Calculated properties

According to r²SCAN, a Ge2 Si1(100) slab [Cmc2₁, No. 36] (hydrogen-terminated film, 11.8 Å thick) has an ionization potential (IP) of 4.5 eV.
According to rVV10, a Bi-for-Se substitution (site 6 of 9) in S1 Se9 Sn3 Ti2 [P1, No. 1] (1 of 18 replaced) has a lattice parameter along the a axis of 3.765 Å, a length of lattice vector b of 7.101 Å, a c-axis length of 15.29 Å and a volumetric strain based on volume per atom of 5.059 %.
According to r²SCAN+SOC, a neutral La-on-Zr antisite in LaZr2Ir2 [I4/mmm] (25-atom cell) has an electronic density of states near the Fermi level (within about 0.4 eV) of 0.710 states/eV per atom.
At the r²SCAN level, a W-for-Mn substitution in Heusler MnCo₂Si [Fm3̄m, No. 225] (1 of 8 replaced) shows an electronic density of states near the Fermi level (within about 0.4 eV) of 0.256 states/eV per atom, a degree of spin polarisation around E_F of 97.61 %, a total spin moment per cell of 39 μ_B and a largest local magnetic moment (spin contribution) of 3.286 μ_B.
At the HSE12s level, a Ca1 Pt1 Sn1(101̄0) slab [P6̄2m, No. 189] (film 19.1 angstroms in thickness) shows a work function φ of 3.1 eV.
At the EV93 level, TaPt5 [Cmmm] shows an electronic density of states near the Fermi level (within about 0.2 eV) of 0.733 states/eV per atom.
According to r²SCAN, an ordered Ga₀.₄Al₀.₆Sb(100) slab [I4̄m2, No. 119] (film 8.7 angstroms in thickness) has a conduction band minimum below the vacuum level of 4.0 eV.
At the PBEsol level, a Cd-for-Ga substitution in Ga1 Mg2 O6 Pt1 [R3, No. 146] (1 of 4 replaced) shows an electronic density of states near the Fermi level (within about 0.4 eV) of 0.459 states/eV per atom.